Computed values

With DFT (PBE), we obtain for CoFeSi (Pnma) a volume per atom of 11 Å³/atom.
With DFT (PBE), we obtain for B2TiV5 (Pmmn) a volume per atom of 12 Å³/atom.
With r²SCAN+U, we obtain for CuF6K2Mn (Fmmm) a volume per atom of 14 Å³/atom.
With DFT (PBE), we obtain for BFeHoS (P4/nmm) (spin-paired calculation) a volume per atom of 15 Å³/atom.